DFT results

Compound & Symmetry & Case & Method & Result \\
\hline
ScNbO4 & P21 & on the lattice of YNbO4 & PBE & electron band mass 2.23 m_0 \\
LiRbS & P63/mmc, hexagonal & - & PET-OMAD-S+D3(BJ) (machine-learned potential) & G_H 19.64 GPa; polycrystalline Young's modulus (Hill) 48.45 GPa; elastic constant C11 56.11 GPa; elastic constant C12 21.41 GPa; elastic constant C13 16.63 GPa; elastic constant C33 51.84 GPa \\
Al3Ba5Cr2Sn & P-6m2, hexagonal & - & PBE & volume per atom 34 Å³/atom \\
Co3Ni2Si10 & Immm, orthorhombic & ε_biax = -2% in the (100) plane & SevenNet-l3i5 (machine-learned potential) & volume per atom 13 Å³/atom \\
Al4Ni3 & R-3m, rhombohedral & - & PBEsol & volume per atom 13 Å³/atom \\
ordered Al2S1.5Se1.5 & P2/m, monoclinic & [100] axis strained uniaxially by +1.5% & PBE+D3(BJ) & volume per atom 20 Å³/atom \\
N3Sc2Y & P-3m1, trigonal & ε_biax = +0.5% in the (0001) plane & PET-OMat-S (machine-learned potential) & strain energy per atom 0.787 meV per atom; average in-plane normal stress (+ tensile, − compressive) 2.010 GPa \\
TiHf2C2N & I4mm & - & PBEsol & volume per atom 11 Å³/atom \\